crystal; symmetry; method; remark; highest-frequency Γ mode without LO–TO splitting [1/cm]
Sn3In5AuPd3; Cm, #8; SevenNet-0 (machine-learned potential); without LO-TO splitting; 138